- clean Cu(111) vs. amorphous TiO2 with 4.1 OH/nm², initial uptake of HfCl4 after the inhibitor pyridine (100 Pa; a full layer wherever it stays), precursor at 10 Pa: transition-state theory on optB88-vdW//r2SCAN+rVV10 (no better than guessing on published processes) (remark: r2SCAN+rVV10 missed its lab check on sticking probabilities; first steps on ideal surfaces, not a film's selectivity; one patch of a glass that a learned potential made; the limits are for a further step that takes 1 s or no time; this approach missed its lab check on selectivity; uptake on Cu(111) is rough; uptake on TiO2 may be too high) lower bound on log10 of the ratio of uptake rates, Cu(111) to TiO2, at 150 °C -8.1, lower bound on log10 of the ratio of uptake rates, Cu(111) to TiO2, at 250 °C -9.6, lower bound on log10 of the ratio of uptake rates, Cu(111) to TiO2, at 350 °C -10.6, upper bound of log_10(r_Cu(111)/r_TiO2), r = uptake rate, at 150 °C 0.0, upper bound of log_10(r_Cu(111)/r_TiO2), r = uptake rate, at 250 °C 0.0, upper bound of log_10(r_Cu(111)/r_TiO2), r = uptake rate, at 350 °C 0.0